First-principles data

PET-MAD-S 1.6 (machine-learned potential) gives Sn5Pb3Si2 in Cm (remark: without LO-TO splitting) an ω_max(Γ) of 317 cm^-1.
r2SCAN gives HgBe4S5 in I-4m2 (-1% uniaxial strain along [110]) (remark: without LO-TO splitting) an ω_max(Γ) of 642 cm^-1.
r2SCAN predicts that NaBa4CuC2O10 in I-42m (at 12 GPa) (remark: without LO-TO splitting) has an ω_max(Γ) of 1495 cm^-1.
PBEsol gives Sc3Pt2Sn3 in P-62m (remark: without LO-TO splitting) an ω_max(Γ) of 239 cm^-1.
PBEsol predicts that CoAg4Sn in C2/m (remark: without LO-TO splitting) has an ω_max(Γ) of 195 cm^-1.
HSE06 gives TiNb2Ru in F-43m (at 9 GPa) (remark: without LO-TO splitting) an ω_max(Γ) of 281 cm^-1.
PBEsol gives ZrTi5W2Zn4 in I4/mmm (remark: without LO-TO splitting) an ω_max(Γ) of 281 cm^-1.
PET-OMAD-S (machine-learned potential) gives Sr2Cu2Ag in Immm (remark: without LO-TO splitting) an ω_max(Γ) of 177 cm^-1.